Computed values

| Formula | Space group | Functional | Remark | Result |
|---|---|---|---|---|
| monoclinic potassium copper nickel fluoride K2Cu2NiF6 | C2/m, monoclinic | r²SCAN+U | - | conduction-band effective mass at 14° from the a axis 0.65 m_0; electron m* (∥ b) 0.72 m_0; electron effective mass at 14° from c* 0.88 m_0 |
| half-Heusler HfRhBi | - | r2SCAN meta-GGA | - | dNN(Hf–Rh) 2.76 angstrom; dNN(Rh–Bi) 2.76 angstrom |
| Hg3SiTe2F6 | C2/m | r²SCAN+rVV10 shifted to the HSE06 gap | - | long-wavelength limit of the optical refractive index n∞ 2.35; electronic part of the relative permittivity (εel) 5.51; RI at 589 nm 2.55; birefringence Δn at long wavelengths 0.273; Δn(589 nm) 0.354; Abbe value 8.4 |
| Sc5TiPt6 | Immm | r2SCAN meta-GGA | - | total DOS at the Fermi energy calculated with SOC 0.66 per eV per atom; spin-orbit-corrected cohesive energy E_coh 5.83 eV per atom |
| AgNiScF6 | P-31c | r²SCAN+U | - | rate of change of the band gap with pressure -46.4 meV/GPa; calculated ∂Eg/∂(ln V) 2.06 eV; calculated rate of change of the minimum vertical gap with the natural logarithm of volume 1.94 eV; logarithmic volume derivative of the magnetic moment 0.00; bulk modulus under hydrostatic loading 44.4 GPa |
| Ba2GaTiS5 | Cmc21 | r²SCAN+rVV10 | - | electron density-of-states effective mass 0.97 m_0; effective conduction band density of states (300 K) 2.4e+19 cm⁻³; gap to the next-higher conduction band in the same spin channel 0.19 eV; hole effective mass 8.1 m_0; effective hole mass for density of states calculations 13 m_0; Nv at room temperature 1.2e+21 cm⁻³ |
| rhombohedral cesium bismuth indium chloride CsBiIn2Cl6 | R3, rhombohedral | r²SCAN+rVV10 shifted to the HSE06 gap | - | E_onset (direct absorption, α = 1/μm) 3.59 eV; calculated onset energy in excess of the band gap Eg 0.09 eV; E_onset (direct absorption, α = 10/μm) 4.08 eV; α_dir(589 nm) 0.00 per μm; limiting efficiency of a 0.5-micrometre-thick solar cell based on the direct absorption spectrum 0.9 % |
| triclinic C16H14CoN2O5 | P-1, triclinic | r²SCAN+rVV10 | - | number of electrons in occupied 2p states per N atom 3.3; DOS-weighted average of E − E_VBM over occupied N 2p states -5.34 eV; number of electrons in occupied 1s states per H atom 0.6; DOS-weighted average of E − E_VBM over occupied H 1s states -6.56 eV; number of electrons in occupied 3d states per Co atom 7.2; DOS-weighted average of E − E_VBM over occupied Co 3d states -1.78 eV |
| orthorhombic intermetallic Mg6Ni2Ga | Immm, orthorhombic | r2SCAN meta-GGA | - | width of the hyperbolic frequency range 0.00 eV; average interband ε₂ between 800 and 2500 nm 49 |
| orthorhombic Sr2ZnSbP | Cmc21, orthorhombic | r²SCAN+rVV10 | - | number of electrons in occupied 3p states per P atom 4.9; DOS-weighted average of E − E_VBM over occupied P 3p states -1.97 eV |
| rhombohedral KIF2 | R-3m, rhombohedral | r²SCAN shifted to the HSE06 gap+SOC | - | refractive index perpendicular to the c axis at 589 nm 1.53; refractive index along the c axis at 589 nm 1.79 |
| monoclinic silver iridium sulfide AgIrS2 | P21/m, monoclinic | r2SCAN meta-GGA | - | C46 -1.3 GPa |
| monoclinic SrZr(PO4)2 | C2/m, monoclinic | r²SCAN+SOC | - | electronic band gap at the r2SCAN+SOC level 4.71 eV |
| monoclinic sodium magnesium neptunium sulfide Na3Mg2NpS6 | C2/m, monoclinic | r2SCAN meta-GGA | - | maximum spin moment within an atomic sphere 2.37 μB |
| orthorhombic H6Si2O | P212121, orthorhombic | HSE06 hybrid DFT | - | calculated bandgap energy 6.63 eV |
| Hf3Mo2Au | P4/mmm | r2SCAN meta-GGA | metallic, and in good metals electrons carry most of the heat | ratio of bulk modulus to shear modulus 3.25; longitudinal wave speed cL 4.07 km/s; vt 1.90 km/s; average elastic wave velocity vm 2.14 km/s; Debye temperature θD 241 K; glass limit of κ_lat 0.63 W m-1 K-1 |
| orthorhombic CuCNH2S2 | P212121, orthorhombic | r2SCAN meta-GGA | - | number of electrons in occupied 3d states per Cu atom 9.8; DOS-weighted average of E − E_VBM over occupied Cu 3d states -1.73 eV; number of electrons in occupied 2p states per C atom 2.1; DOS-weighted average of E − E_VBM over occupied C 2p states -6.44 eV; number of electrons in occupied 2p states per N atom 3.9; DOS-weighted average of E − E_VBM over occupied N 2p states -7.61 eV |
| tetragonal radium strontium fluoride RaSrF4 | I41/amd, tetragonal | r²SCAN shifted to the HSE06 gap+SOC | - | E_onset (direct absorption, α = 1/μm) 8.27 eV; calculated onset energy in excess of the band gap Eg 0.33 eV; E_onset (direct absorption, α = 10/μm) 8.92 eV; α_dir(589 nm) 0.00 per μm; limiting efficiency of a 0.5-micrometre-thick solar cell based on the direct absorption spectrum 0.0 % |
| maricite-type NaFePO4 | - | r²SCAN+U | - | b-axis hole mass mh,b 9.8 m_0 |
| tetragonal intermetallic SrCaLa2Co | P4/mmm, tetragonal | r2SCAN meta-GGA | - | average interband ε₂ between 800 and 2500 nm 33 |
| tetragonal intermetallic NbCrPd6 | P4/mmm, tetragonal | r2SCAN meta-GGA | - | absolute value of the nuclear quadrupole coupling constant of chromium 4.52 MHz; highest ν_NQR(Cr) 2.26 MHz |
| tetragonal hafnium platinum indium antimonide Hf2Pt2InSb | I-42d, tetragonal | r2SCAN meta-GGA | - | me* 0.82 m_0 |
| tetragonal intermetallic MgFeIr6 | P4/mmm, tetragonal | r2SCAN meta-GGA | - | Fermi-level DOS projected onto Fe 3d orbitals (per eV per Fe atom) 0.52; Fermi-level DOS projected onto Ir 5d orbitals (per eV per Ir atom) 0.89 |
| triclinic potassium gold tin sulfide K2Au2SnS4 | P-1, triclinic | r²SCAN+rVV10 | - | C45 1.5 GPa; C46 -0.9 GPa; C56 1.1 GPa |